formula	symmetry	method	average phonon frequency of the Ga atoms [cm⁻¹]	average phonon frequency of the As atoms [cm⁻¹]
zinc-blende GaAs	F-43m	r²SCAN	176	187